Computed values

CuHfInIr in No. 216
functional: optPBE-vdW
remark: without LO-TO splitting
highest zone-center phonon: 154 cm-1

Cu2Pt3 in No. 166
functional: PET-OMAD-S (machine-learned potential)
remark: without LO-TO splitting
highest zone-center phonon: 251 cm-1

Ta5C3P2 in R-3m
functional: PET-OMAD-S (machine-learned potential)
remark: without LO-TO splitting
highest zone-center phonon: 646 cm-1

C5H5ClIAs in No. 11, at 2 GPa
functional: HSE06+D3(BJ)
remark: without LO-TO splitting
highest zone-center phonon: 3234 cm-1

LaYMn4Si4 in Cmmm
functional: PET-OMat-S (machine-learned potential)
remark: without LO-TO splitting
highest zone-center phonon: 376 cm-1

HgSnTe4Zn2 in No. 12
functional: MACE-MPA-0 (machine-learned potential)
remark: without LO-TO splitting
highest zone-center phonon: 121 cm-1

C13H11Br2N2Sb in No. 8
functional: r2SCAN meta-GGA
remark: without LO-TO splitting
highest zone-center phonon: 3203 cm-1

CoFeGa in No. 107
functional: GGA-PBEsol
remark: without LO-TO splitting
highest zone-center phonon: 279 cm-1